Calculated properties

compound  symmetry  system  method  remark  E_surf [J m-2]
RhTa₄  I4/m  (110) surface plane, 15.1 Å slab  MS1  doubtful: it includes the strain energy of another functional's geometry  3.50
CuYbAs₂  P4/nmm  (100) surface plane, 7.8 Å slab  DFT-PBEsol  -  1.10
B1 neptunium antimonide  -  (001) surface plane, 12.2 Å slab  DFT-r2SCAN  -  0.38
Al₃CuNi₂Y₃  P6̄2m  (101̄0) surface plane, 18.1 Å slab  DFT-PBEsol  -  1.67